compound  case  theory  remark  result
Cu (fcc) sigma-9 (221)[11̄0] symmetric tilt boundary containing Mo  area per solute atom of 0.77 nm²  PBEsol  only its sign in r2SCAN was checked against measurements  change in ideal work of separation per segregant atom, Rice-Wang thermodynamic model, segregant remaining at its as-fractured site (negative if embrittling) 0.75 eV
S substituting for Al at the Σ3 (112)[1-10] symmetric tilt grain boundary in CsCl-type IrAl  one solute atom per 0.88 nm²  PBEsol  not checked against measurements  Δ(2γ_int) per solute atom in the Rice-Wang model, solute at its most stable site on either fracture surface (negative = embrittling) -2.27 eV
Ti at the (21-31) twin boundary in hcp Ru  one solute atom per 0.93 nm²  PBEsol  only its sign in r2SCAN was checked against measurements  Δ(2γ_int) per solute atom in the Rice-Wang model, solute at its most stable site on either fracture surface (negative = embrittling) -0.54 eV
S substituting for Al at the coincidence interface of Al-terminated θ-CuAl2(001) with Ti(0001)  Γ = 1/1.08 atoms/nm², 3:15 interface supercell, twisted by 15°, Ti lattice strained 0.1% and -3.6%  PBEsol  the same calculation in r2SCAN missed its lab check; an idealized interface, with no sites tried inside the Ti; the partner has distorted; a lower, rearranged form isn't counted; the interface was relaxed in a higher electronic state; the conductor would break within itself first  free-surface minus interface segregation energy per solute atom (Rice-Wang, negative = embrittling), with the solute on the CuAl₂ fracture surface 0.27 eV
hydrogen segregated at the Mo(110)∥Ru(0001) coincidence interface  Γ = 1/1.05 atoms/nm², 15:16 interface supercell, twisted by 24.7°, Ru lattice strained 3% and 0.9%  RPBE  the same calculation in r2SCAN missed its lab check; an idealized interface, with no sites tried inside the Ru  Rice-Wang change in work of separation per solute atom, solute on the Ru fracture surface (negative if embrittling) -0.73 eV
carbon at the coincidence-lattice interface between Ru(0001) and the Si-terminated (111) face of cubic 3C-SiC  area per solute 0.76 nm², supercell with 4:3 surface cells, rotation angle 30°, in-plane strains in SiC of 1.4% and 1.4%  RPBE  the same calculation in r2SCAN missed its lab check; an idealized interface, with no sites tried inside the SiC  Rice-Wang change in work of separation per solute atom, solute on the Ru fracture surface (negative if embrittling) -0.97 eV
F segregated at the Σ7 (321)[1̄11] symmetric tilt grain boundary in fcc Ir  area per solute atom of 0.83 nm²  RPBE  only its sign in r2SCAN was checked against measurements  Δ(2γ_int) per solute atom in the Rice-Wang model, solute at its most stable site on either fracture surface (negative = embrittling) -3.31 eV
Th at the Ir(111)/N-terminated wurtzite AlN(0001̄) coincidence interface  area per solute 0.77 nm², supercell with 4:3 surface cells, rotation angle 30°, in-plane strains in AlN of 1% and 1%  r2SCAN  this method missed its lab check; an idealized interface, with no sites tried inside the AlN; includes a transfer of charge that parted faces wouldn't have  free-surface minus interface segregation energy per solute atom (Rice-Wang, negative = embrittling), with the solute on the AlN fracture surface -2.97 eV; solute effect on work of separation, ΔW_sep per unit area, solute on the AlN cleavage surface -0.62 J/m^2